K2V4O10(SeO3) in P1 by HSE06, on the structure from r2SCAN -> electronic contribution to the relative permittivity at the HSE06 level 3.35
TiTaO4 in P21/c by r²SCAN -> bulk modulus K 228 GPa
TlCoTe2 in P-3m1, (01-13) surface by r²SCAN -> surface energy γ 0.29 J m-2
tetragonal ZrAg₂ in I4/mmm, #139 by r²SCAN -> root mean square Fermi velocity 4.71 10⁵ m/s, plasma energy along the a direction 3.24 eV, Drude plasma frequency for E ∥ b 3.24 eV, unscreened plasma frequency along c 2.36 eV
K2Na2InAl3Bi4Sb12 in Pm, temperature: 600, bands: hse06, carriers: electrons, doping: 19 by strained cells' levels (r2SCAN, without spin-orbit coupling) -> conduction-band deformation potential 2.9 eV
hexagonal RbSnBi(202̄1) surface in P6₃mc, #186 by r²SCAN (remark: perhaps lowered by a distortion) -> surface energy γ 0.38 J m-2
tetragonal LiMg₂AlSe₄ in I4̄2m, #121, temperature: 300 by Boltzmann equation in the hybrid HSE06 -> average lattice thermal conductivity at 300 K (HSE06) 11.2 W/m-K, HSE06 Boltzmann-transport lattice thermal conductivity κl along the poorest-conducting direction at 300 K 10.27 W/m-K, highest-to-lowest directional ratio of lattice thermal conductivity κl at 300 K obtained by solving the BTE with HSE06 1.28, average phonon linewidth-to-frequency ratio at 300 K from the Boltzmann transport equation with HSE06 0.95 %, HSE06 BTE fraction of phonon thermal conductivity arising from intermode tunneling at 300 K 0.85 %
cubic ZrOsTe in F4̄3m, #216 by TASK -> theoretical Eg,dir^TASK − Eg,fund^TASK 0.18 eV
Cu3ScGa2O6 in P-3m1 by r2SCAN+U -> bulk modulus K 160 GPa
triclinic Hg₃S₂O₆ in P1̄, #2 by HSE -> theoretical band gap 2.01 eV
hexagonal LaIr₃B₂ in P6/mmm, #191 by r2SCAN, for the best-conducting or the mean polarisation (remark: above a zero of ε1 at 1.35 eV that is too damped to count) -> lowest plasmon energy for the most conductive or the average polarisation 13.45 eV
hexagonal LuZn₂ in P6₃/mmc, #194 by a learned potential, on a structure that the potential relaxed and DFT didn't -> equilibrium volume V0 from ML force field relaxation only (no DFT relaxation) 18.20 Å³/atom, MLIP formation energy (MLIP-relaxed structure, no DFT relaxation) -0.333 eV atom⁻¹, MLP-predicted formation energy with respect to competing phases for a structure relaxed by the MLP only, without DFT 40 meV/atom
NbBeSi in Immm by r²SCAN -> crystal density 5.56 g/cm³, cohesive energy 5.34 eV atom⁻¹, D(EF) 0.34 per eV per atom
monoclinic NdNbO₄ in P2/c, #13 by r2SCANh -> crystal density 6.34 g/cm³, E_hull (compound itself excluded from the hull) 6 meV/atom
BiScTe3 in C2/c by r2SCAN+D4 -> magnetic moment per atom 0.00 Bohr magnetons per atom
tetragonal Sc₂Ti₂WIn in P4/mmm, #123 by GGA-PBEsol -> magnetic moment per atom 0.00 Bohr magnetons per atom